DFT results

Formula; Symmetry; System; Method; Remark; Result
SnPb4Si; Cm; -; DFT (PBEsol); -; density of states within about 0.4 eV of the Fermi level 0.237 states/eV per atom
BiGaO3; P21/c; (001) surface, 15.1 Å film; mBEEF; doubtful: it includes the strain energy of another functional's geometry; surface energy 0.42 J/m²
NiAs-type SnCu; P63/mmc; Pd replacing Sn, 1 in 16; DFT (r2SCAN); -; density of states within about 0.4 eV of the Fermi level 0.335 states/eV per atom
CaHfS3; Pnma; -; HSEsol; -; calculated band gap 2.20 eV
Ta2WMoP4(11-20); P-6m2; 6.5 Å film; SevenNet-0 (machine-learned potential); -; surface energy 1.51 J/m²
TiNbS4; P2/m; -; r2SCAN+D3(BJ); -; "density 3.903 g/cm³; mean distance to the nearest neighbour 2.431 Å; mean distance from Ti to its 6 nearest neighbours 2.427 Å; mean distance from Nb to its 6 nearest neighbours 2.460 Å"
LaYRu2Si2; P4mm; Gd substituting for Y, 1 in 4; DFT (PBEsol); -; "density of states within about 0.4 eV of the Fermi level 0.681 states/eV per atom; spin polarisation near the Fermi level -1.93 %; net spin moment of the cell 7.338 μB; largest spin moment on one atom 7.021 μB"
La2Au3Ag; Fmmm; Hg replacing Au (site 1 of 2), 1 in 18; HSE03; -; density of states within about 0.4 eV of the Fermi level 0.652 states/eV per atom